DFT results

SnC7 (P-43m)
functional: r2SCAN
bulk modulus B0: 279 GPa

tetragonal Ge₃Si (No. 115)
functional: PET-MAD-S 1.6 (machine-learned potential)
bulk modulus B0: 71 GPa